gaseous CoOF2⁺, triplet, cation of: difluorooxocobalt by ωB97X-D3(BJ) (remark: lacks the spin-orbit correction) → zero-point energy 0.136 eV
gaseous B(NMe3), name: (trimethylamine)boron by ωB97X-D3(BJ) → zero-point energy 3.373 eV
gaseous ZnMe(tBu), name: (tert-butyl)(methyl)zinc by ωB97X-D3(BJ) → zero-point energy 4.255 eV
gaseous AlMe2(OCH2CF3)⁺, doublet, rearranged, cation of: dimethyl(2,2,2-trifluoroethoxo)aluminium by ωB97X-D3(BJ) → zero-point energy 3.215 eV
gaseous Fe(allyl), name: (allyl)iron by ωB97X-D3(BJ) (remark: a ground state's spin is unsure) → zero-point energy 1.871 eV
gaseous Nb(NEt2), name: (diethylamido)niobium by ωB97X-D3(BJ) → zero-point energy 3.774 eV
gaseous Hf(NEt2)3⁻, singlet, anion of: tris(diethylamido)hafnium by ωB97X-D3(BJ) (remark: more diffuse functions might bind the anion more) → zero-point energy 11.278 eV
gaseous WSF2⁻, doublet, anion of: difluorosulfidotungsten by ωB97X-D3(BJ) → zero-point energy 0.133 eV
gaseous NFCl2, name: dichlorofluoroamine by ωB97X-D3(BJ) → zero-point energy 0.217 eV
gaseous SiMeBr3, name: tribromo(methyl)silane by ωB97X-D3(BJ) → zero-point energy 1.129 eV, lowest harmonic wavenumber 102 cm-1, highest harmonic wavenumber 3165 cm-1
gaseous AsH(NH2)⁺, singlet, cation of: amidohydridoarsenic by ωB97X-D3(BJ) → zero-point energy 0.948 eV, lowest harmonic wavenumber 749 cm-1, highest harmonic wavenumber 3636 cm-1
gaseous GaMe3(AsH3)⁻, doublet, anion of: (arsine)trimethylgallium by ωB97X-D3(BJ) (remark: the ion is at best metastable) → zero-point energy 3.405 eV
gaseous SnH2(NMe2), name: (dimethylamido)dihydridotin by ωB97X-D3(BJ) → zero-point energy 2.575 eV
gaseous Ir(hfac)(CO)⁻, doublet, anion of: carbonyl(hexafluoroacetylacetonato)iridium by ωB97X-D3(BJ) → zero-point energy 2.040 eV
gaseous tBuBr⁺, doublet, in loosely held pieces, cation of: tert-butyl bromide by ωB97X-D3(BJ) → zero-point energy 3.212 eV
gaseous GaBr3(OMe2)⁺, doublet, cation of: tribromo(dimethyl ether)gallium by ωB97X-D3(BJ) → zero-point energy 2.326 eV
gaseous Zn(tBu)⁺, singlet, cation of: (tert-butyl)zinc by ωB97X-D3(BJ) → zero-point energy 3.289 eV
gaseous HfMe(NMe2)2, name: bis(dimethylamido)(methyl)hafnium by ωB97X-D3(BJ) → zero-point energy 5.365 eV
gaseous Ni(CO)4⁺, doublet, cation of: tetracarbonylnickel by ωB97X-D3(BJ) → zero-point energy 0.818 eV
gaseous YOCl, name: chlorooxoyttrium by ωB97X-D3(BJ) → zero-point energy 0.084 eV
gaseous La(NH2)3⁻, doublet, anion of: triamidolanthanum by ωB97X-D3(BJ) → zero-point energy 1.872 eV
gaseous InHMe⁺, singlet, cation of: hydrido(methyl)indium by ωB97X-D3(BJ) → zero-point energy 1.157 eV, lowest harmonic wavenumber 436 cm-1, highest harmonic wavenumber 3184 cm-1
gaseous InCl(PH3)⁺, doublet, cation of: chloro(phosphine)indium by ωB97X-D3(BJ) → zero-point energy 0.761 eV, lowest harmonic wavenumber 62 cm-1, highest harmonic wavenumber 2557 cm-1
gaseous TiClBr⁻, quartet, anion of: bromochlorotitanium by ωB97X-D3(BJ) (remark: a ground state's spin is unsure; the ion may have a lower form) → zero-point energy 0.037 eV